Computed values

formula & case & functional & charge on the In atom from Hirshfeld population analysis (HPA) [e] & Hirshfeld charge on each CH3 ligand [e] & summed Hirshfeld charge of the atoms in the silyl ligand [e] \\
\hline
gaseous InMe2(SiH3) & name: dimethyl(silyl)indium & ωB97X-D3(BJ) & 0.51 & -0.19 & -0.13 \\